DFT results

Formula	Space group	Case	Theory	Work function [eV]
Mg<sub>2</sub>In<sub>3</sub>(0 4 1) slab	Cmmm, No. 65	-	r²SCAN+rVV10	3.89
CoGe<sub>2</sub> (cobalt digermanide)	I4/mcm, No. 140	(1 1 0) surface plane	DFT (r2SCAN)	4.78
LaThB4C2	Pbam	(012) surface	DFT (r2SCAN)	2.97
Sc<sub>2</sub>TaSn<sub>2</sub>N<sub>2</sub>(0001) slab	P-6m2, No. 187	-	DFT (r2SCAN)	4.84
Heusler Ru<sub>2</sub>HfSn(1 1 0) slab	-	-	DFT (r2SCAN)	4.25
TiNiGe(1 1 2) slab	Pnma, No. 62	treated as non-magnetic	DFT (r2SCAN)	4.54
Pt<sub>3</sub>In<sub>3</sub>Ge<sub>4</sub>(2 1 1) slab	Im-3m, No. 229	-	DFT (r2SCAN)	4.23
ZrCu2Zn	Fm-3m	(311) surface	DFT (r2SCAN)	4.12
Sc<sub>2</sub>BO(1 1 1) slab	Cmcm, No. 63	-	DFT (r2SCAN)	2.83
CaHf<sub>2</sub>N<sub>3</sub>(1 0 3) slab	Fddd, No. 70	-	DFT (r2SCAN)	1.69
Ca5Sn2	Cccm	(110) surface	DFT (r2SCAN)	2.44
Zr<sub>6</sub>In<sub>2</sub>N(2 1 1) slab	Fm-3m, No. 225	-	DFT (r2SCAN)	3.70
Nb<sub>2</sub>PtTe<sub>4</sub>(1 0 1) slab	C2/m, No. 12	-	DFT (r2SCAN)	4.68
KTiO<sub>2</sub>(10-14) slab	R-3m, No. 166	-	DFT (r2SCAN)	1.71
LiCr<sub>4</sub>N<sub>5</sub>(2 1 -1) slab	P-1, No. 2	-	DFT (r2SCAN)	4.31
ordered Ta<sub>0.5</sub>Nb<sub>0.5</sub>C(10-10) slab	P6<sub>3</sub>/mmc, No. 194	-	DFT (r2SCAN)	3.75
CsCl-type RhIn	Pm-3m	(221) surface	r²SCAN+rVV10	4.51
Lu<sub>2</sub>CuAl<sub>3</sub>(10-17) slab	R-3m, No. 166	-	DFT (r2SCAN)	3.46
skutterudite-type nickel triphosphide(3 0 1) slab	-	treated as non-magnetic	DFT (r2SCAN)	5.12
KHf3N4	R-3m	(0001) surface	DFT (r2SCAN)	2.58
Ni<sub>3</sub>Pt<sub>7</sub>(1 1 -2) slab	C2/m, No. 12	-	DFT (r2SCAN)	5.26
HfWC<sub>2</sub>(10-14) slab	R-3m, No. 166	-	DFT (r2SCAN)	3.52
YAu3	Cmcm	(132) surface	DFT (r2SCAN)	3.84
ZrTaIr<sub>2</sub>SnSb(1 1 2) slab	P-4m2, No. 115	-	DFT (PBEsol)	4.35
HfTiMo	P3m1	(11-20) surface	DFT (r2SCAN)	4.30
La<sub>4</sub>GeN<sub>2</sub>(1 1 1) slab	Cmcm, No. 63	-	DFT (r2SCAN)	2.48
NaZr<sub>6</sub>C<sub>2</sub>(0001) slab	P-3m1, No. 164	-	DFT (r2SCAN)	3.12
Fe<sub>2</sub>Ir<sub>3</sub>(01-15) slab	R-3m, No. 166	-	DFT (r2SCAN)	5.22
PtCuBe<sub>2</sub>(1 1 0) slab	Fm-3m, No. 225	-	DFT (r2SCAN)	5.04
Zr<sub>3</sub>InN(0 1 1) slab	Cmcm, No. 63	-	DFT (r2SCAN)	3.63
Ti6Ru3ZnAl2	I4/mmm	(100) surface	DFT (r2SCAN)	4.31
A15 Zr<sub>3</sub>Sn(2 1 1) slab	-	-	DFT (r2SCAN)	3.61